{"compound": "gaseous AlMe3(C2H4)", "system": "name: (ethylene)trimethylaluminium", "method": "G0W0@ωB97X-D3(BJ)//ωB97X-D3(BJ)", "remark": "not checked against measurements", "binding energy of occupied level 2, counted from the highest, with levels of like energy grouped [eV]": 10.9, "binding energy of occupied level 3, counted from the highest, with levels of like energy grouped [eV]": 13.2, "binding energy of occupied level 4, counted from the highest, with levels of like energy grouped [eV]": 13.3, "binding energy of occupied level 5, counted from the highest, with levels of like energy grouped [eV]": 13.5, "binding energy of occupied level 6, counted from the highest, with levels of like energy grouped [eV]": 13.6, "binding energy of occupied level 7, counted from the highest, with levels of like energy grouped [eV]": 14.0}
{"compound": "gaseous SnClBr3", "system": "name: tribromochlorotin", "method": "G0W0@ωB97X-D3(BJ)//ωB97X-D3(BJ)", "remark": "not checked against measurements", "binding energy of occupied level 2, counted from the highest, with levels of like energy grouped [eV]": 11.7, "binding energy of occupied level 3, counted from the highest, with levels of like energy grouped [eV]": 12.3, "binding energy of occupied level 4, counted from the highest, with levels of like energy grouped [eV]": 13.6, "binding energy of occupied level 5, counted from the highest, with levels of like energy grouped [eV]": 13.8, "binding energy of occupied level 6, counted from the highest, with levels of like energy grouped [eV]": 17.1, "binding energy of occupied level 7, counted from the highest, with levels of like energy grouped [eV]": 24.7}
{"compound": "gaseous InMe2(dmp)", "system": "name: (3-dimethylaminopropyl)dimethylindium (DADI)", "method": "G0W0@ωB97X-D3(BJ)//ωB97X-D3(BJ)", "remark": "not checked against measurements", "binding energy of occupied level 2, counted from the highest, with levels of like energy grouped [eV]": 8.6, "binding energy of occupied level 3, counted from the highest, with levels of like energy grouped [eV]": 9.7, "binding energy of occupied level 4, counted from the highest, with levels of like energy grouped [eV]": 11.8, "binding energy of occupied level 5, counted from the highest, with levels of like energy grouped [eV]": 11.8, "binding energy of occupied level 6, counted from the highest, with levels of like energy grouped [eV]": 12.3, "binding energy of occupied level 7, counted from the highest, with levels of like energy grouped [eV]": 13.0}
{"compound": "gaseous GaCl2(NC4H8)", "system": "name: dichloro(pyrrolidino)gallium", "method": "G0W0@ωB97X-D3(BJ)//ωB97X-D3(BJ)", "remark": "not checked against measurements", "binding energy of occupied level 2, counted from the highest, with levels of like energy grouped [eV]": 11.7, "binding energy of occupied level 3, counted from the highest, with levels of like energy grouped [eV]": 11.7, "binding energy of occupied level 4, counted from the highest, with levels of like energy grouped [eV]": 12.1, "binding energy of occupied level 5, counted from the highest, with levels of like energy grouped [eV]": 12.3, "binding energy of occupied level 6, counted from the highest, with levels of like energy grouped [eV]": 12.3, "binding energy of occupied level 7, counted from the highest, with levels of like energy grouped [eV]": 12.5}
{"compound": "gaseous InOCl", "system": "name: chlorooxoindium", "method": "G0W0@ωB97X-D3(BJ)//ωB97X-D3(BJ)", "remark": "not checked against measurements", "binding energy of occupied level 2, counted from the highest, with levels of like energy grouped [eV]": 11.5, "binding energy of occupied level 3, counted from the highest, with levels of like energy grouped [eV]": 12.9, "binding energy of occupied level 4, counted from the highest, with levels of like energy grouped [eV]": 14.8, "binding energy of occupied level 5, counted from the highest, with levels of like energy grouped [eV]": 23.7, "binding energy of occupied level 6, counted from the highest, with levels of like energy grouped [eV]": 25.8, "binding energy of occupied level 7, counted from the highest, with levels of like energy grouped [eV]": 26.2}
{"compound": "gaseous GaMeF2", "system": "name: difluoro(methyl)gallium", "method": "G0W0@ωB97X-D3(BJ)//ωB97X-D3(BJ)", "remark": "not checked against measurements", "binding energy of occupied level 2, counted from the highest, with levels of like energy grouped [eV]": 14.1, "binding energy of occupied level 3, counted from the highest, with levels of like energy grouped [eV]": 14.7, "binding energy of occupied level 4, counted from the highest, with levels of like energy grouped [eV]": 15.3, "binding energy of occupied level 5, counted from the highest, with levels of like energy grouped [eV]": 15.6, "binding energy of occupied level 6, counted from the highest, with levels of like energy grouped [eV]": 16.8, "binding energy of occupied level 7, counted from the highest, with levels of like energy grouped [eV]": 23.4}
{"compound": "gaseous InBr3(CO)", "system": "name: tribromo(carbonyl)indium", "method": "G0W0@ωB97X-D3(BJ)//ωB97X-D3(BJ)", "remark": "not checked against measurements", "binding energy of occupied level 2, counted from the highest, with levels of like energy grouped [eV]": 10.9, "binding energy of occupied level 3, counted from the highest, with levels of like energy grouped [eV]": 11.2, "binding energy of occupied level 4, counted from the highest, with levels of like energy grouped [eV]": 12.1, "binding energy of occupied level 5, counted from the highest, with levels of like energy grouped [eV]": 14.0, "binding energy of occupied level 6, counted from the highest, with levels of like energy grouped [eV]": 16.6, "binding energy of occupied level 7, counted from the highest, with levels of like energy grouped [eV]": 18.3}
{"compound": "gaseous InHI2", "system": "name: hydridodiiodoindium", "method": "G0W0@ωB97X-D3(BJ)//ωB97X-D3(BJ)", "remark": "not checked against measurements", "binding energy of occupied level 2, counted from the highest, with levels of like energy grouped [eV]": 9.9, "binding energy of occupied level 3, counted from the highest, with levels of like energy grouped [eV]": 10.3, "binding energy of occupied level 4, counted from the highest, with levels of like energy grouped [eV]": 11.0, "binding energy of occupied level 5, counted from the highest, with levels of like energy grouped [eV]": 11.6, "binding energy of occupied level 6, counted from the highest, with levels of like energy grouped [eV]": 14.5, "binding energy of occupied level 7, counted from the highest, with levels of like energy grouped [eV]": 20.7}
{"compound": "gaseous SnMe3(O2CH)", "system": "name: (formato)trimethyltin", "method": "G0W0@ωB97X-D3(BJ)//ωB97X-D3(BJ)", "remark": "not checked against measurements", "binding energy of occupied level 2, counted from the highest, with levels of like energy grouped [eV]": 10.5, "binding energy of occupied level 3, counted from the highest, with levels of like energy grouped [eV]": 10.8, "binding energy of occupied level 4, counted from the highest, with levels of like energy grouped [eV]": 11.4, "binding energy of occupied level 5, counted from the highest, with levels of like energy grouped [eV]": 11.7, "binding energy of occupied level 6, counted from the highest, with levels of like energy grouped [eV]": 14.2, "binding energy of occupied level 7, counted from the highest, with levels of like energy grouped [eV]": 14.5}
{"compound": "gaseous AlCl2(NHtBu)", "system": "name: (tert-butylamido)dichloroaluminium", "method": "G0W0@ωB97X-D3(BJ)//ωB97X-D3(BJ)", "remark": "not checked against measurements", "binding energy of occupied level 2, counted from the highest, with levels of like energy grouped [eV]": 11.7, "binding energy of occupied level 3, counted from the highest, with levels of like energy grouped [eV]": 11.8, "binding energy of occupied level 4, counted from the highest, with levels of like energy grouped [eV]": 12.0, "binding energy of occupied level 5, counted from the highest, with levels of like energy grouped [eV]": 12.4, "binding energy of occupied level 6, counted from the highest, with levels of like energy grouped [eV]": 13.0, "binding energy of occupied level 7, counted from the highest, with levels of like energy grouped [eV]": 13.4}
{"compound": "gaseous GaF3", "system": "name: gallium trifluoride", "method": "G0W0@ωB97X-D3(BJ)//ωB97X-D3(BJ)", "remark": "not checked against measurements", "binding energy of occupied level 2, counted from the highest, with levels of like energy grouped [eV]": 15.4, "binding energy of occupied level 3, counted from the highest, with levels of like energy grouped [eV]": 16.1, "binding energy of occupied level 4, counted from the highest, with levels of like energy grouped [eV]": 16.6, "binding energy of occupied level 5, counted from the highest, with levels of like energy grouped [eV]": 18.3, "binding energy of occupied level 6, counted from the highest, with levels of like energy grouped [eV]": 29.3, "binding energy of occupied level 7, counted from the highest, with levels of like energy grouped [eV]": 36.9}
{"compound": "gaseous InCl3(CO)", "system": "name: carbonyltrichloroindium", "method": "G0W0@ωB97X-D3(BJ)//ωB97X-D3(BJ)", "remark": "not checked against measurements", "binding energy of occupied level 2, counted from the highest, with levels of like energy grouped [eV]": 11.9, "binding energy of occupied level 3, counted from the highest, with levels of like energy grouped [eV]": 12.2, "binding energy of occupied level 4, counted from the highest, with levels of like energy grouped [eV]": 13.0, "binding energy of occupied level 5, counted from the highest, with levels of like energy grouped [eV]": 14.6, "binding energy of occupied level 6, counted from the highest, with levels of like energy grouped [eV]": 17.0, "binding energy of occupied level 7, counted from the highest, with levels of like energy grouped [eV]": 18.5}